DFT results

## AlN(10-10), with one OH on each top Al and one H on each top N, after adsorbing 4.3 HF per nm², removal of one surface atom as NH3(g), 0.93 nm² cell
rev-vdW-DF2//r2SCAN+rVV10 results
remark: not checked against measurements; a rebuilt layer, which a real surface needn't reach; an upper bound; the starting surface has a lower form
lowest removal energy found among the sites, with any ligands supplied by the surface: 0.56 eV

## Ir(111) slab, initially bare, with F surface coverage of 3.9 atoms per square nanometre, removal of one surface atom as IrF(g), surface unit cell of 0.76 nm²
rev-vdW-DF2//r2SCAN+rVV10 results
remark: not checked against measurements; an upper bound
lowest removal energy found among the sites, with any ligands supplied by the surface: 8.16 eV

## F-adsorbed RuAl(110) (θ = 12.0 F/nm², initially adsorbate-free surface), removal of one surface atom as Ru(g), surface unit cell of 1.00 nm²
rev-vdW-DF2//r2SCAN+rVV10 results
remark: not checked against measurements; a rebuilt layer, which a real surface needn't reach; an upper bound; r2SCAN+rVV10's magnetism here may be an artefact
lowest removal energy found among the sites, with any ligands supplied by the surface: 8.02 eV

## Si(100)-(2×1), with one OH and one H on each dimer, and every OH on the same side of the row, removal of one surface atom as SiH(g), 1.18 nm² cell
HSE06//r2SCAN+rVV10 results
remark: not checked against measurements; an upper bound
lowest removal energy found among the sites, with any ligands supplied by the surface: 6.82 eV

## Ru(0001) slab, initially bare, with F surface coverage of 11.9 atoms per square nanometre, removal of one surface atom as RuF5(g), surface unit cell of 0.76 nm²
rev-vdW-DF2//r2SCAN+rVV10 results
remark: not checked against measurements; an upper bound
lowest removal energy found among the sites, with any ligands supplied by the surface: 6.10 eV

## O-adsorbed NiAl(110) (θ = 1.1 O/nm², initially adsorbate-free surface), removal of one surface atom as AlO(g), surface unit cell of 0.92 nm²
rev-vdW-DF2//r2SCAN+rVV10 results
remark: not checked against measurements; an upper bound
lowest removal energy found among the sites, with any ligands supplied by the surface: 6.20 eV

## initially bare amorphous InGaZnO4, after adsorbing 5.2 H per nm², removal of one surface atom as H2O(g), 1.16 nm² cell
RPBE//r2SCAN+rVV10 results
remark: not checked against measurements; a rebuilt layer, which a real surface needn't reach; an upper bound; one patch of a glass that a learned potential made
lowest removal energy found among the sites, with any ligands supplied by the surface: 0.89 eV

## HCl-exposed hydroxylated m-ZrO2(-111) (starting surface 4.5 bridging OH/nm², HCl uptake 4.5 per nm²), removal of one surface atom as H2O(g), surface unit cell of 1.33 nm²
HSE06//r2SCAN+rVV10 results
remark: not checked against measurements; a rebuilt layer, which a real surface needn't reach; an upper bound
lowest removal energy found among the sites, with any ligands supplied by the surface: 1.03 eV

## initially bare InP(110), after adsorbing 8.2 HCl per nm², removal of one surface atom as PCl3(g), 1.47 nm² cell
HSE06//r2SCAN+rVV10 results
remark: not checked against measurements; a rebuilt layer, which a real surface needn't reach; an upper bound
lowest removal energy found among the sites, with any ligands supplied by the surface: 3.45 eV

## rearranged form of bare C54-TiSi2(001), after adsorbing 0.6 H per nm², removal of one surface atom as Ti(g), surface unit cell of 1.57 nm²
RPBE//r2SCAN+rVV10 results
remark: not checked against measurements; an upper bound
lowest removal energy found among the sites, with any ligands supplied by the surface: 6.61 eV

## initially unpassivated, dimerized germanium (100) in the buckled p(2×2) structure, after adsorbing 4.7 bromine atoms per nm², removal of one surface atom as GeBr2(g), surface unit cell of 1.28 nm²
r2SCAN+rVV10 results
remark: not checked against measurements; an upper bound
lowest removal energy found among the sites, with any ligands supplied by the surface: 3.61 eV

## initially bare Ag(100), after adsorbing 0.8 Cl per nm², removal of one surface atom as AgCl(g), 1.33 nm² cell
RPBE//r2SCAN+rVV10 results
remark: not checked against measurements; an upper bound
lowest removal energy found among the sites, with any ligands supplied by the surface: 2.02 eV

## (100)-(2×1) Si0.5Ge0.5 with a single H on each dimer atom, after trading 6.5 H per nm² for I, removal of one surface atom as SiI4(g), surface unit cell of 1.23 nm²
r2SCAN+rVV10 results
remark: not checked against measurements; an upper bound; one random arrangement of the alloy
lowest removal energy found among the sites, with any ligands supplied by the surface: 4.49 eV

## initially bare Al(110), after adsorbing 2.2 F per nm², removal of one surface atom as AlF(g), 0.90 nm² cell
rev-vdW-DF2//r2SCAN+rVV10 results
remark: not checked against measurements; an upper bound
lowest removal energy found among the sites, with any ligands supplied by the surface: 1.79 eV

## F-substituted m-HfO2(-111), initially bare, with 5.3 O per nm² removed and 2 F added for each, removal of one surface atom as HfF4(g), surface unit cell of 1.31 nm²
rev-vdW-DF2//r2SCAN+rVV10 results
remark: not checked against measurements; an upper bound
lowest removal energy found among the sites, with any ligands supplied by the surface: 4.46 eV

## Ni(111) slab, initially bare, with H surface coverage of 28.9 atoms per square nanometre, removal of one surface atom as Ni(g), surface unit cell of 0.62 nm²
RPBE//r2SCAN+rVV10 results
remark: not checked against measurements; an upper bound; its electronic state is in doubt
lowest removal energy found among the sites, with any ligands supplied by the surface: 4.80 eV

## restructured amorphous Si3N4 surface bearing NH2 and NH following uptake of 5.2 HF per nm², removal of one surface atom as SiF4(g), surface unit cell of 1.16 nm²
r2SCAN+rVV10 results
remark: not checked against measurements; a rebuilt layer, which a real surface needn't reach; an upper bound; one patch of a glass that a learned potential made
lowest removal energy found among the sites, with any ligands supplied by the surface: 7.63 eV

## initially bare TiN(100) after substitution of 11.2 N/nm² by O, removal of one surface atom as NO(g), surface unit cell of 0.71 nm²
rev-vdW-DF2//r2SCAN+rVV10 results
remark: not checked against measurements; an upper bound; the slab may be too thin
lowest removal energy found among the sites, with any ligands supplied by the surface: 9.54 eV

## HF-adsorbed hydroxylated β-Ga2O3(010) (1.5 HF/nm² on a surface with 5.8 terminal and 5.8 bridging OH/nm²), removal of one surface atom as H2O(g), surface unit cell of 1.37 nm²
RPBE//r2SCAN+rVV10 results
remark: not checked against measurements; an upper bound
lowest removal energy found among the sites, with any ligands supplied by the surface: 0.30 eV

## α-cristobalite SiO2(101) carrying 4.9 Q3 silanols per nm², with 4.9 OH per nm² exchanged for F, removal of one surface atom as SiF4(g), surface unit cell of 1.63 nm²
HSE06//r2SCAN+rVV10 results
remark: not checked against measurements; an upper bound
lowest removal energy found among the sites, with any ligands supplied by the surface: 11.25 eV

## Cu(100) slab, initially bare, with H surface coverage of 1.0 atoms per square nanometre, removal of one surface atom as CuH(g), surface unit cell of 1.01 nm²
rev-vdW-DF2//r2SCAN+rVV10 results
remark: not checked against measurements; an upper bound
lowest removal energy found among the sites, with any ligands supplied by the surface: 3.60 eV

## clean (101) surface of anatase TiO2 with 3.4 O nm⁻² exchanged for Cl at a ratio of 2 Cl per O, removal of one surface atom as TiCl4(g), surface unit cell of 1.16 nm²
RPBE//r2SCAN+rVV10 results
remark: not checked against measurements; an upper bound
lowest removal energy found among the sites, with any ligands supplied by the surface: 0.03 eV

## surface formed by adsorbing 14.2 Cl per nm² on clean NiSi(010) (Miller indices in the Pnma cell whose shortest axis is b), removal of one surface atom as NiCl2(g), surface unit cell of 1.13 nm²
RPBE//r2SCAN+rVV10 results
remark: not checked against measurements; a rebuilt layer, which a real surface needn't reach; an upper bound; the starting surface has a lower form
lowest removal energy found among the sites, with any ligands supplied by the surface: 2.17 eV

## HBr/wz-ZnO(10-10) adsorption system (3.0 molecules nm⁻², initially bare surface), removal of one surface atom as ZnBr2(g), surface unit cell of 1.34 nm²
rev-vdW-DF2//r2SCAN+rVV10 results
remark: not checked against measurements; an upper bound
lowest removal energy found among the sites, with any ligands supplied by the surface: 3.53 eV

## restructured a-Al2O3 with OH groups after adsorption of 5.4 HF molecules per nm², removal of one surface atom as AlF3(g), surface unit cell of 1.11 nm²
RPBE//r2SCAN+rVV10 results
remark: not checked against measurements; a rebuilt layer, which a real surface needn't reach; an upper bound; one patch of a glass that a learned potential made
lowest removal energy found among the sites, with any ligands supplied by the surface: 2.40 eV

## surface obtained from the bare (111) face of bixbyite-structured Y2O3 by exchanging 4.6 O per nm² for 2 Cl apiece, removal of one surface atom as YCl3(g), surface unit cell of 1.94 nm²
RPBE//r2SCAN+rVV10 results
remark: not checked against measurements; a rebuilt layer, which a real surface needn't reach; an upper bound
lowest removal energy found among the sites, with any ligands supplied by the surface: 1.58 eV

## monolayer MoS2 with 5.7 S per nm² replaced by F, removal of one surface atom as MoF6(g), surface unit cell of 1.40 nm²
HSE06//r2SCAN+rVV10 results
remark: not checked against measurements; a rebuilt layer, which a real surface needn't reach; an upper bound
lowest removal energy found among the sites, with any ligands supplied by the surface: 13.34 eV

## initially bare Mo(110), after adsorbing 14.3 Br per nm², removal of one surface atom as MoBr5(g), 0.84 nm² cell
rev-vdW-DF2//r2SCAN+rVV10 results
remark: not checked against measurements; a rebuilt layer, which a real surface needn't reach; an upper bound
lowest removal energy found among the sites, with any ligands supplied by the surface: -0.46 eV